Simulation summary

Within ωB97M-V/SMD//B3LYP-D4 with no outer waters, the aqueous conversion of [Fe(C2H4O7P2)(H2O)4]²⁻ (octahedral, quintet, ligand bound by 2 phosphoryl O, protonated at alcohol O) to [Fe(C2H5O7P2)(OH)(H2O)2]²⁻ (trigonal bipyramidal, quintet, ligand bound by 2 phosphoryl O, protonated at alcohol O and phosphoryl O) (balanced by liquid water; ligand, in any protonation state: 1-hydroxyethane-1,1-diphosphonate) (remark: not checked against measurements) is found to have a change in standard Gibbs free energy at 25 °C of 7.3 kJ/mol. Within PBEsol, Rh vacancy migration in fcc Rh (path: a nearest-neighbour hop) is found to have a migration barrier Em of 2.00 eV. SiMe3(OEt) adsorbed on α-cristobalite SiO2(101) with 2.4 OSiMe3 and 2.4 OH per nm² (intact molecule, surface coverage 0.61 nm^-2) was studied in rev-vdW-DF2//r2SCAN+rVV10 (remark: not checked against measurements; distant slab atoms move, so it may depend on the cell's size; one of several forms of this termination), where its E_slab+ads − E_slab − E_ads,free equals -0.52 eV. Within r2SCAN-D4//ωB97X-D3(BJ), the gas-phase reaction HfCp2Cl2 + Si(NH2)4 → Hf(NHSi(NH2)3)CpCl2 + CpH (second reactant: a molecular model of an amino group; surface modeled: silicon nitride) (remark: not checked against measurements; another of the model's groups binds in the highest saddle, which may lie too low) is found to have an enthalpy of activation at 298 K (singlet pathway, from separated reactants) of 54.7 kJ/mol. Within transition-state theory on optB88-vdW//r2SCAN+rVV10, the reaction HfCp(NMe2)3 → C11H22HfN3* + H* (by C-H scission; HfCp(NMe2)3 = (cyclopentadienyl)tris(dimethylamido)hafnium) at a full inhibitor layer of acetylacetone (enol) (bound by Hacac → C5H7O2* + ½ H2; 2.7 per nm²) on bare tungsten(110) (1.48 nm² slab cell, gas phase at 10 Pa) (remark: not checked against measurements; a product has no bond to the surface, and might desorb; with estimated vibrations) is found to have a log10 of the back-reaction rate constant in s⁻¹ at 250 °C of 1.8. Within PBE0-D3(BJ)//ωB97X-D3(BJ), the gas-phase dissociation ZrCl3(OEt) → ZrCl2(OEt) + Cl (remark: not checked against measurements) is found to have a bond dissociation energy D_0 of 4.96 eV. Within HSE06 on r2SCAN geometries, the Frank partial of vacancy type in SiC (P6_3mc) (4H polytype, b = 1/4[0001], line direction ⟨11-20⟩, stacking fault on (0001), lowest-energy core found, dislocation dipole with core separation 16 Å) (remark: this method missed its lab check) is found to have a HOMO position above bulk Ev, both cores considered, bulk bandgap 3.14 eV of 0.56 eV and a lowest unoccupied level relative to the bulk VBM (over both cores, bulk band gap 3.14 eV) of 2.27 eV. gaseous RuHF3 (name: trifluorohydridoruthenium) was studied in binary-encounter-Bethe (BEB) theory on Hartree-Fock orbitals with an ωB97M-V threshold (remark: not checked against measurements; Hartree-Fock's electronic state may differ from DFT's; a ground state's spin is unsure), where its 12 eV total electron ionisation (EI) cross-section equals 0.117 Å², its 15 eV total electron ionisation (EI) cross-section equals 0.451 Å², its 20 eV total electron ionisation (EI) cross-section equals 1.35 Å², its 30 eV total electron ionisation (EI) cross-section equals 3.72 Å², its 50 eV total electron ionisation (EI) cross-section equals 6.16 Å² and its 70 eV total electron ionisation (EI) cross-section equals 7.16 Å².